Computed values

rhombohedral PbGeP$_2$ (R3m); rev-vdW-DF2; formation enthalpy 0.14 eV/atom
monoclinic ordered Hf$_{0.25}$Ti$_{0.75}$Si$_{0.75}$Ge$_{0.25}$ (Pm); MACE-MPA-0 (machine-learned potential); formation enthalpy -0.72 eV/atom
trigonal Ti$_2$MoN$_3$ (P$\bar{3}$m1); PBEsol (remark: doubtful: it includes the strain energy of another functional's geometry); formation enthalpy -1.64 eV/atom
monoclinic titanium orthosilicate (C2); PBE; formation enthalpy -2.84 eV/atom